1. niobium carbide NbC (space group Fm-3m), gold substitutional on carbon: r2SCAN Bader charge on Au -0.99 e, Au magnetic moment 0 μ_B, relaxation volume ΔV_rel 15.9 Å³, shortest gold-niobium distance 2.52 Å, shortest gold-carbon distance 3.18 Å
2. PtAl₂ intermetallic (space group Fm-3m), gold diffusion via vacancies, on the Al sublattice, in a pair with one Al vacancy: r2SCAN net Bader charge of the Au atom in the transition state -0.96 e, Au magnetic moment at the saddle point 0 μ_B, saddle-point relaxation volume -5.9 Å³, minimum Au-Al distance at the transition state 2.63 Å, minimum Au-Pt distance at the transition state 2.83 Å